Calculated properties

ZrO2 (P4_2/nmc, No. 137), P_O, 1 in 16 by DFT-PBEsol -> c-axis lattice parameter 5.293 Å, mean distance between the dopant and its 2 nearest neighbours 2.369 Å, per-atom volume change ΔV/V0 8.106 %
InAl6P5As2 (Imm2) by GFN1-xTB (tight binding) -> K0 68 GPa
zinc blende ZnS, As_S, 1 in 16 by SevenNet-0 (machine-learned potential) -> substitution energy E_sub 2.0 eV
MgCd3O4 (Pm-3m) by DFT-r2SCAN (remark: doubtful: the cell and its end members may not have kept one structure) -> mixing enthalpy with respect to Fm-3m MgO and Fm-3m CdO 106.7 meV per atom
CoAu3 (Pm-3m, No. 221) by DFT-PBE (remark: not the ground state) -> heat of formation 0.2 eV/atom
PbLi2Sn (Fm-3m, No. 225), (110) surface, 7.4 Å film by DFT-PBE -> specific surface energy 0.5 J m-2
β-Lu2Si2O7, (110) surface, 10.6 Å film by DFT-PBE -> CBM depth below vacuum 2.5 eV
ZrGeSi (F222), (110) surface, 4.4 Å film by DFT-PBE -> N(E) within ~0.4 eV of EF 0.627 states/eV per atom